Calculated properties

Within r2SCAN+rVV10, the etch step (*O)3Si(CH3) + HF(g) + H2O(g) → (*O)3SiF + CH4(g) + H2O(g) (HF replacing CH3, with H2O as the proton's relay) on SiO2 (amorphous, Si-CH3 coverage 4.1 nm⁻²) (Si site with initial Si-O bond lengths of 1.61, 1.64 and 1.66 Å and Si-C of 1.84 Å, cleavage of the 1.84 Å bond, 1.45 nm² surface cell) (remark: one patch of a glass that a learned potential made; one site of one small amorphous model) is found to have a Si-F distance at the transition state (a bond that the reaction forms) of 1.73 Å, a O-H distance at the transition state (a bond that the reaction forms) of 1.02 Å, a C-H distance at the transition state (a bond that the reaction forms) of 1.49 Å, a scissile F–H bond length in the transition structure of 1.50 Å, a scissile O–H bond length in the transition structure of 1.12 Å and a scissile Si–C bond length in the transition structure of 2.11 Å.
The etch step (*Si)(*SiH)2SiBr + HF(g) → (*Si)(*SiH)SiBrF + *SiH2 (HF breaking the Si-Si chain bond) on Si(110) surface with each topmost Si atom bonded to one H atom (simulation cell of 1.25 nm²) was studied in r2SCAN+rVV10, where its Si-F distance at the transition state (a bond that the reaction forms) equals 1.94 Å, its Si-H distance at the transition state (a bond that the reaction forms) equals 1.67 Å, its scissile F–H bond length in the transition structure equals 1.32 Å, its TS bond distance of the Si–Si bond cleaved in the reaction equals 2.65 Å and its TS imag. freq. (lower limit) equals 842 cm^-1.